At the r2SCAN+rVV10 on r2SCAN geometries level, a single Ca impurity in hydrogenated a-SiC with 42% H (in the 0 charge state, mean over the most stable site of each cell) (remark: not checked against measurements; the glass is a bond-switching model; the glass settled further in some cells) shows an incorporation energy with respect to bulk Ca of -0.26 eV and a solution energy referenced to the isolated Ca atom of -2.49 eV.
According to PBEsol on rescaled r2SCAN geometries, interstitial B in NiSi (space group Pnma) (most stable site, B next to 4 Si and 6 Ni, B taken from B2H6 with release of H2) (remark: not checked against measurements) has a solution energy E_sol excluding zero-point energy of 2.02 eV and a ZPE-corrected solution energy (ZPE from r2SCAN) of 1.67 eV.
According to optB86b-vdW on r2SCAN geometries, Pt at the C position (PtC) in titanium monocarbide (space group No. 225) (rich limits from the elemental reference phases or the onset of spontaneous vacancy formation, neglecting secondary compound phases) (remark: not checked against measurements) has a defect formation energy of dissolved Pt, Ti-rich chemical potentials, bulk Pt reference of 3.88 eV and a defect formation energy of dissolved Pt, C-rich chemical potentials, bulk Pt reference of 4.74 eV.
At the PBE0-D3(BJ) on r2SCAN+rVV10 geometries level, one HF molecule in hydrogenated amorphous silicon, with 10% H (modelled as H12Si108) (at one cell's lowest site, centred 2.89 Å from the nearest atom of the undisturbed glass, closest contact H to Si 2.28 Å) (remark: not checked against measurements; a learned potential made the glass; for the intact gas, which may also react with the glass) shows an E(host + dissolved gas) − E(host) − E(free gas) of -0.16 eV.
According to PBEsol on r2SCAN geometries, an Ag-on-N substitution in molybdenum mononitride (space group Pnma, orthorhombic) (remark: not checked against measurements; the perfect host can distort, which makes this less sure) has an Ag impurity formation energy, referenced to bulk Ag and N2 of 7.52 eV.
According to PBE0-D3(BJ) on r2SCAN+rVV10 geometries, one Ar atom in amorphous SiO2 structure of typical density obtained via bond-switching moves (most favorable site in one cell, center to nearest glass atom 3.12 Å before insertion, shortest contact after insertion 3.16 Å for Ar–O) (remark: not checked against measurements; the glass is a bond-switching model) has an E(host + dissolved gas) − E(host) − E(free gas) of -0.19 eV.
According to PBEsol on r2SCAN geometries, Cu at the C position (CuC) in zirconium monocarbide (space group No. 225) (remark: not checked against measurements) has a dissolution energy of Cu with bulk Cu and diamond as reference states of 2.84 eV.
At the PBEsol on r2SCAN geometries level, Ni on W's site in W2C (space group P-31m) (remark: not checked against measurements) shows a Ni impurity formation energy, referenced to bulk Ni and bulk W of 0.70 eV.
At the PBE0-D3(BJ) on r2SCAN+rVV10 geometries level, one Ne atom in amorphous Nb2O5 (at one cell's lowest site, centred 2.61 Å from the nearest atom of the undisturbed glass, closest contact Ne to O 2.67 Å) (remark: not checked against measurements; a learned potential made the glass) shows an E(host + dissolved gas) − E(host) − E(free gas) of 0.05 eV.
At the r2SCAN on r2SCAN+rVV10 geometries level, one N2 molecule in glassy HfSiO4 (most favorable site in one cell, center to nearest glass atom 2.97 Å before insertion, shortest contact after insertion 2.84 Å for N–O) (remark: not checked against measurements; a learned potential made the glass) shows an E(host + dissolved gas) − E(host) − E(free gas) of -0.04 eV.
According to r2SCAN+rVV10 on rescaled r2SCAN geometries, F trapped at a vacancy in W (space group Im-3m) (F next to 5 W, including the vacancy's formation, F taken from F2 gas) (remark: not checked against measurements) has a solution energy E_sol excluding zero-point energy of 2.25 eV and a ZPE-corrected solution energy (ZPE from r2SCAN) of 2.25 eV.
At the RPBE on r2SCAN geometries level, amorphous Ti38B25N37 with one added Ru atom (relaxed from the largest voids, site-averaged) (remark: not checked against measurements; a learned potential made the glass) shows an incorporation energy with respect to bulk Ru of 0.68 eV.
According to PBEsol on rescaled r2SCAN geometries, the bound C–vacancy pair, with the vacancy on the Ti site, in titanium aluminide (space group No. 123) (C adjacent to 2 Al and 3 Ti, including the cost of creating the vacancy, CH4 as C source with H2 as by-product, elemental reservoir for the removed Ti) (remark: not checked against measurements; run without spin, though r2SCAN would give the crystal moments; a site further from the vacancy may bind it more) has a solution energy E_sol excluding zero-point energy of 2.99 eV and a ZPE-corrected solution energy (ZPE from r2SCAN) of 2.44 eV.
According to optB86b-vdW on r2SCAN geometries, Pd at the Sc position (PdSc) in scandium trialuminide (space group No. 221) (remark: not checked against measurements) has a Pd impurity formation energy, referenced to bulk Pd and bulk Sc of 1.24 eV.
At the PBEsol on r2SCAN geometries level, amorphous Si3N4 with one added In atom (q = +2, E_F = E_g/2 above the VBM, average of the lowest-energy sites of all cells) (remark: not checked against measurements; a learned potential made the glass; the guest binds to a flaw of the glass in some cells; the glass settled further in some cells) shows an incorporation energy with respect to bulk In of 2.49 eV and a solution energy referenced to the isolated In atom of -0.23 eV.
At the r2SCAN+rVV10 on r2SCAN geometries level, In_i in CDO (SiCOH), CH3/Si = 2/3 (in the 0 charge state, mean over the most stable site of each cell) (remark: not checked against measurements; the glass is a bond-switching model) shows an incorporation energy with respect to bulk In of 2.12 eV and a solution energy referenced to the isolated In atom of -0.53 eV.